First-principles data

Q: What does r2SCAN+rVV10 give for C13H14N2O2 in P-1?
A: The mean Bader charge on carbon atoms is 0.23 e, the mean Bader charge on hydrogen atoms is 0.07 e, the mean Bader charge on oxygen atoms is -1.20 e and the mean Bader charge on nitrogen atoms is -0.80 e.

Task: estimate the r²SCAN result for hexagonal Ti6RhSe2 in No. 189.
Answer: mean Bader charge on titanium atoms 0.99 e, mean Bader charge on rhodium atoms -2.50 e and mean Bader charge on selenium atoms -1.72 e

Task: estimate the r2SCAN+rVV10 result for monoclinic CaAgHgBr5 in No. 15.
Answer: mean Bader charge on silver atoms 0.51 e, mean Bader charge on calcium atoms 1.56 e, mean Bader charge on mercury atoms 0.73 e and mean Bader charge on bromine atoms -0.56 e

Task: estimate the r²SCAN result for tetragonal MgZr2Ir5B2 in No. 127.
Answer: mean Bader charge on magnesium atoms 1.61 e, mean Bader charge on zirconium atoms 1.84 e, mean Bader charge on iridium atoms -1.09 e and mean Bader charge on boron atoms 0.06 e

Q: What does r²SCAN give for orthorhombic LiCaTa2O6F in No. 74?
A: The mean Bader charge on lithium atoms is 0.95 e, the mean Bader charge on calcium atoms is 1.68 e, the mean Bader charge on tantalum atoms is 3.08 e, the mean Bader charge on oxygen atoms is -1.32 e and the mean Bader charge on fluorine atoms is -0.88 e.

Task: estimate the r²SCAN result for SrBiIn2O6 in R3.
Answer: mean Bader charge on strontium atoms 1.63 e, mean Bader charge on bismuth atoms 2.12 e, mean Bader charge on indium atoms 1.94 e and mean Bader charge on oxygen atoms -1.27 e

Q: What does r2SCAN+U give for monoclinic Li4CrNbO6 in No. 5?
A: The mean Bader charge on lithium atoms is 0.90 e, the mean Bader charge on chromium atoms is 1.82 e, the mean Bader charge on niobium atoms is 2.82 e and the mean Bader charge on oxygen atoms is -1.37 e.

Q: What does r2SCAN+rVV10 give for orthorhombic PdGe3Te4 in No. 44?
A: The mean Bader charge on palladium atoms is -0.09 e, the mean Bader charge on germanium atoms is 0.38 e and the mean Bader charge on tellurium atoms is -0.26 e.